{"formula": "Hf2Zr2N3", "sg": "P-1, #2", "case": "neutral missing N atom (v(N)) (next to 2 Hf and 4 Zr), 28-atom cell, μi = μi(pure element)", "xc": "HSE06", "remark": "doubtful: it includes the strain energy of another functional's geometry", "ΔEf [eV]": 3.61}
{"formula": "La2Pt4Ga3Si", "sg": "C222, #21", "case": "neutral missing Ga atom (v(Ga)) (5-fold site), 30-atom cell, μi = μi(pure element)", "xc": "SCAN+rVV10", "remark": "doubtful: it includes the strain energy of another functional's geometry", "ΔEf [eV]": 2.61}
{"formula": "BaAlGe", "sg": "P-6m2", "case": "neutral Ge-on-Al antisite, 24-atom cell, from the pure elements", "xc": "PBEsol", "ΔEf [eV]": -0.08}
{"formula": "In3AlAs3Sb", "sg": "Pmm2, #25", "case": "neutral missing In atom (v(In)) (next to 3 As and 1 Sb), 32-atom cell, μi = μi(pure element)", "xc": "PBEsol", "ΔEf [eV]": 3.02}
{"formula": "TaNbW2Co12", "sg": "P3m1, #156", "case": "neutral antisite Ta on the Co sublattice (Ta(Co)) (next to 8 Co, 1 Nb and 3 W), 48-atom cell, μi = μi(pure element)", "xc": "r²SCAN+rVV10", "remark": "doubtful: it includes the strain energy of another functional's geometry", "ΔEf [eV]": -0.10}
{"formula": "La2Ir3Ga", "sg": "R-3m, #166", "case": "neutral missing Ga atom (v(Ga)), 24-atom cell, μi = μi(pure element)", "xc": "r2SCAN", "ΔEf [eV]": 2.66}
{"formula": "Ti3NbC2N2", "sg": "Cmmm, #65", "case": "neutral missing Ti atom (v(Ti)) (next to 2 C and 4 N), 32-atom cell, μi = μi(pure element)", "xc": "r2SCAN", "ΔEf [eV]": 4.03}
{"formula": "SnGe7Si4", "sg": "Pm, #6", "case": "neutral missing Ge atom (v(Ge)) (site 4 of 7), 24-atom cell, μi = μi(pure element)", "xc": "TPSS", "remark": "doubtful: it includes the strain energy of another functional's geometry", "ΔEf [eV]": 2.32}